r2SCAN+rVV10 shifted to the HSE06 gap predicts that CaPuI$_6$ in R$\bar{3}$ has a refractive index at long wavelengths of 2.39, an electronic permittivity of 5.71, a refractive index at 589 nm of 1.95, a birefringence at long wavelengths of 0.152, a birefringence at 589 nm of 0.465 and an onset of direct absorption at 1 per μm of 1.21 eV.
r2SCAN shifted to the HSE06 gap predicts that Tl$_3$MgHg$_2$F$_9$ in P$\bar{3}$m1 has a refractive index at long wavelengths of 1.79, an electronic permittivity of 3.20, a refractive index at 589 nm of 1.82, a birefringence at long wavelengths of 0.003, a birefringence at 589 nm of 0.003 and a Abbe number of 32.
r2SCAN shifted to the HSE06 gap + SOC gives AgBiS$_2$ in C2/c a refractive index at long wavelengths of 3.37, an electronic permittivity of 11.3, a refractive index at 589 nm of 4.45, a birefringence at long wavelengths of 0.309, a birefringence at 589 nm of 0.594 and an onset of direct absorption at 1 per μm of 1.56 eV.
r2SCAN shifted to the HSE06 gap gives LiPtRhO4 in Imma a refractive index at long wavelengths of 2.38, an electronic permittivity of 5.68, a refractive index at 589 nm of 2.51, a birefringence at long wavelengths of 0.047, a birefringence at 589 nm of 0.048 and a Abbe number of 13.
r2SCAN shifted to the HSE06 gap gives Na$_2$TiO$_3$ in C2/c a refractive index at long wavelengths of 1.77, an electronic permittivity of 3.12, a refractive index at 589 nm of 1.80, a birefringence at long wavelengths of 0.124, a birefringence at 589 nm of 0.132 and a Abbe number of 33.
Measurements on PbSe (Fm-3m) find a refractive index of 4.59 (at 3000 nm, 298 K, reflection coefficient). Measurements on PbSe (cubic, Fm-3m) find an electronic permittivity of 24. r2SCAN shifted to the HSE06 gap + SOC predicts that PbSe in P63/mmc has a refractive index at long wavelengths of 3.51, an electronic permittivity of 12.4, a refractive index at 589 nm of 4.22, a birefringence at long wavelengths of 0.876, a birefringence at 589 nm of 1.697 and an onset of direct absorption at 1 per μm of 0.87 eV.
r2SCAN shifted to the HSE06 gap gives Tl$_2$MgF$_4$ in I4/mmm a refractive index at long wavelengths of 1.85, an electronic permittivity of 3.41, a refractive index at 589 nm of 1.89, a birefringence at long wavelengths of 0.031, a birefringence at 589 nm of 0.037 and a Abbe number of 25.
r2SCAN+rVV10 shifted to the HSE06 gap gives CaIn$_2$I$_2$Br$_2$ in C2/m a refractive index at long wavelengths of 2.19, an electronic permittivity of 4.82, a refractive index at 589 nm of 2.33, a birefringence at long wavelengths of 0.093, a birefringence at 589 nm of 0.131 and a Abbe number of 11.
r2SCAN shifted to the HSE06 gap + SOC gives CaBiInCl$_6$ in P$\bar{3}$1c a refractive index at long wavelengths of 1.98, an electronic permittivity of 3.92, a refractive index at 589 nm of 2.11, a birefringence at long wavelengths of 0.013, a birefringence at 589 nm of 0.002 and an onset of direct absorption at 1 per μm of 2.59 eV.
r2SCAN+rVV10 shifted to the HSE06 gap predicts that K$_5$InBr$_6$ in C2/m has a refractive index at long wavelengths of 1.74, an electronic permittivity of 3.02, a refractive index at 589 nm of 1.79, a birefringence at long wavelengths of 0.000, a birefringence at 589 nm of 0.000 and a Abbe number of 21.
r2SCAN+rVV10 shifted to the HSE06 gap predicts that C4H10O2SSn in Pnma has a refractive index at long wavelengths of 1.68, an electronic permittivity of 2.83, a refractive index at 589 nm of 1.71, a birefringence at long wavelengths of 0.043, a birefringence at 589 nm of 0.043 and a Abbe number of 39.
r2SCAN+U shifted to the HSE06 gap gives KCdCrF$_6$ in P$\bar{3}$1c a refractive index at long wavelengths of 1.45, an electronic permittivity of 2.10, a refractive index at 589 nm of 1.46, a birefringence at long wavelengths of 0.028, a birefringence at 589 nm of 0.030 and a Abbe number of 69.
r2SCAN+U shifted to the HSE06 gap predicts that La2MnSbO7 in Imma has a refractive index at long wavelengths of 2.07, an electronic permittivity of 4.29, a refractive index at 589 nm of 2.19, a birefringence at long wavelengths of 0.144, a birefringence at 589 nm of 0.146 and an onset of direct absorption at 1 per μm of 2.25 eV.
r2SCAN+rVV10 shifted to the HSE06 gap predicts that Ra$_2$CuCl$_6$ in P2$_1$/c has a refractive index at long wavelengths of 1.76, an electronic permittivity of 3.11, a refractive index at 589 nm of 1.80, a birefringence at long wavelengths of 0.065, a birefringence at 589 nm of 0.083 and a Abbe number of 23.
r2SCAN+rVV10 shifted to the HSE06 gap predicts that C$_6$H$_9$Cl$_3$O in P2$_1$/c has a refractive index at long wavelengths of 1.62, an electronic permittivity of 2.62, a refractive index at 589 nm of 1.63, a birefringence at long wavelengths of 0.058, a birefringence at 589 nm of 0.062 and a Abbe number of 58.
r2SCAN shifted to the HSE06 gap predicts that Cs4B2O5 in Cm has a refractive index at long wavelengths of 1.65, an electronic permittivity of 2.73, a refractive index at 589 nm of 1.67, a birefringence at long wavelengths of 0.030, a birefringence at 589 nm of 0.033 and a Abbe number of 46.